{"compound": "AuCaSnY", "space_group": "F4̄3m, no. 216", "method": "r2SCAN", "interband ε2 (3 eV)": 12, "interband ε2 (5 eV)": 5.0}
{"compound": "ScNi2Al4", "space_group": "Pnma", "method": "r2SCAN", "resistivity times mean free path along worst axis [×10⁻¹⁶ Ω m²]": 47.0}
{"compound": "Cu₃Ni₆Zn", "space_group": "Cm, no. 8", "method": "r2SCAN", "net magnetic moment [μB/atom]": 0.3}
{"compound": "Br₄OTlU", "space_group": "C2/m, no. 12", "method": "r²SCAN+rVV10", "theoretical band gap [eV]": 1.5}
{"compound": "Ag₆Al₃Sr₂", "space_group": "R3̄c, no. 167", "method": "r2SCAN", "electrons per atom (filled shells, Ag 4d)": 9.8, "band centre from the Fermi level (filled shells, Ag 4d) [eV]": -5.24, "electrons per atom (filled shells, Al 3p)": 2.8, "band centre from the Fermi level (filled shells, Al 3p) [eV]": -2.86}
{"compound": "Cr₃Si₃V₂", "space_group": "Ibam, no. 72", "method": "r2SCAN", "plasma frequency [eV]": 1.42, "rms Fermi velocity [×10⁵ m/s]": 1.29, "resistivity times mean free path [×10⁻¹⁶ Ω m²]": 34.5, "lowest plasma frequency [eV]": 1.35, "highest plasma frequency [eV]": 1.51, "resistivity times mean free path along best axis [×10⁻¹⁶ Ω m²]": 33.3}
{"compound": "Bi₂Br₉Cs₂Rb", "space_group": "P321, no. 150", "method": "HSE06", "theoretical least direct gap [eV]": 3.25, "theoretical band gap with spin-orbit coupling [eV]": 2.30, "theoretical least direct gap with spin-orbit coupling [eV]": 2.50}
{"compound": "MnV(PO4)2F2", "space_group": "P-1", "method": "r²SCAN+U", "formation energy [eV/atom]": -2.4}